Calculated properties

gas-phase reaction Al(N(CH3)2)(CH3)2 → Al(N(CH3)2)(CH3) + CH3
functional: a collision-limit estimate on ωB97M-V//PBE0-D3(BJ) with Lindemann falloff
remark: not checked against measurements
log k upper limit (base 10, k in s⁻¹) at 300 °C and 100 Pa N2: -14.8